Simulation summary

[r²SCAN+rVV10] MgLa2O2Se2 (No. 137), (103) face: surface energy = 0.92 J m⁻²
[DFT-r2SCAN] Al3InN4 (No. 31), (100) face: surface energy = 2.18 J m⁻²
[r²SCAN+rVV10] AlSbSi2As8Te6 (R3), (10-17) surface: surface energy = 0.44 J m⁻²
[r²SCAN+rVV10] ZnMg15O16 (No. 229), (310) face: surface energy = 1.77 J m⁻²
[r²SCAN+rVV10] PtTiS4 (P2/m), (100) surface: surface energy = 0.06 J m⁻²
[DFT-r2SCAN] Ni4GeAs (No. 31), (010) face, spin-unpolarized: surface energy = 1.01 J m⁻²
[DFT-r2SCAN] LaYN2 (Pna21), (120) surface: surface energy = 1.08 J m⁻²
[DFT-r2SCAN] Al6Mg2B2C5 (No. 167), (11-26) face: surface energy = 1.71 J m⁻²
[r²SCAN+rVV10] Al2CuAgTe4 (No. 82), (101) face: surface energy = 0.49 J m⁻²
[DFT-r2SCAN] VCr2BO6 (No. 14), (110) face: surface energy = 1.77 J m⁻²
[DFT-r2SCAN] Ti2Pt2N (P-3m1), (0001) surface: surface energy = 1.11 J m⁻²
[DFT-r2SCAN] CrSi2-type WAl2 (P6222), (11-21) surface (remark: perhaps lowered by a distortion): surface energy = 1.65 J m⁻²
[DFT-r2SCAN] GaCu3Mg2 (No. 166), (12-32) face: surface energy = 1.47 J m⁻²
[DFT-r2SCAN] V2NbO6 (No. 136), (210) face: surface energy = 1.01 J m⁻²
[DFT-r2SCAN] Hf2TlS4 (No. 11), (001) face: surface energy = 0.13 J m⁻²
[r²SCAN+rVV10] Bi2Mn2Ba (No. 164), (20-21) face (remark: may be polar): surface energy = 0.81 J m⁻²
[DFT-r2SCAN] Fe2Ni11O14 (No. 2), (2-21) face: surface energy = 1.06 J m⁻²
[DFT-r2SCAN] AuHf (No. 63), (010) face: surface energy = 1.63 J m⁻²
[DFT-r2SCAN] ThB4O8 (No. 62), (100) face: surface energy = 0.86 J m⁻²
[DFT-r2SCAN] OsNbTi4 (No. 12), (11-2) face: surface energy = 2.22 J m⁻²
[DFT-r2SCAN] In2TeSe (No. 160), (01-15) face (remark: may be polar): surface energy = 0.39 J m⁻²
[DFT-r2SCAN] TiCu2O3 (No. 123), (100) face: surface energy = 0.56 J m⁻²
[DFT-r2SCAN] Ni3CuGa6 (P3m1), (10-10) surface, no spin: surface energy = 1.36 J m⁻²
[DFT-r2SCAN] SnAlAgSe4 (No. 82), (001) face: surface energy = 0.50 J m⁻²
[DFT-r2SCAN] ZrScN2 (No. 129), (001) face: surface energy = 1.46 J m⁻²
[DFT-r2SCAN] Cs16TlAg8Bi7Cl48 (Fm-3m), (110) surface (remark: may be polar): surface energy = 0.23 J m⁻²
[r²SCAN+rVV10] Na5WSbSe8 (Fdd2), (311) surface: surface energy = 0.26 J m⁻²
[DFT-r2SCAN] HfK2O3 (No. 63), (311) face: surface energy = 0.62 J m⁻²
[DFT-r2SCAN] Al2GaScCa4O10 (No. 14), (012) face: surface energy = 1.49 J m⁻²
[DFT-r2SCAN] Ti3La2O9 (No. 197), (411) face: surface energy = 0.88 J m⁻²
[DFT-r2SCAN] Sc2Rh3Al9 (C2/c), (31-1) surface (remark: perhaps lowered by a distortion): surface energy = 1.68 J m⁻²
[DFT-r2SCAN] La2FeB10 (Pbam), (120) surface: surface energy = 2.58 J m⁻²